DFT results

Ir substituting for Mg (IrMg) in orthorhombic MgCu2O3 (magnesium copper oxide) in Pmmn (substituted fraction x = 1/8) was studied in N12, where its maximum spin magnetic moment on a single atom equals 0.001 μB. Within AM05, tetragonal Sr5Bi2O2 (strontium bismuth oxide) in P4/mmm is found to have a calculated VBM–CBM gap of 0.6 eV.